{"formula": "C6 Hf1 Nb5", "sg": "C2/m", "xc": "r2SCAN", "N(EF) [per eV per atom]": 0.33}
{"formula": "Cs4 Np3 Se8 U1", "sg": "R-3m", "xc": "r²SCAN+rVV10", "uranium site moment [Bohr magnetons]": 2.62, "neptunium site moment [Bohr magnetons]": 3.77}
{"formula": "C20H14Cl6Hg3N4", "sg": "P-1", "xc": "r²SCAN+rVV10", "per-atom electron population of the occupied H(1s) states": 0.7, "H 1s-band center vs. VBM (occupied states) [eV]": -5.63, "per-atom electron population of the occupied Cl(3p) states": 5.6, "Cl 3p-band center vs. VBM (occupied states) [eV]": -1.78}
{"formula": "Ba1 Ga2 Si2", "sg": "Cmcm", "xc": "r2SCAN", "Ga quadrupolar coupling magnitude [MHz]": 11.4, "max. NQR freq. (Ga) [MHz]": 5.72, "EFG Vzz (Si) [×10²¹ V/m²]": 0.86, "EFG asymmetry parameter η at the Si site": 0.47}